SiO₂(101) (α-cristobalite, 4.9 single silanols/nm²), band of the Si-O stretch of OH bonded to Hf and Si (one mode per cell) at the reacting site after the step O-HfCl3* + H2S → O-HfCl2(SH)* + HCl (earlier: HfCl4 binds at O-H and loses Cl as HCl), 1.6 nm² cell
functional: rev-vdW-DF2
remark: not checked against measurements; the product may have lower forms
IR intensity per cell from the dynamic dipole normal to the surface: 52 km/mol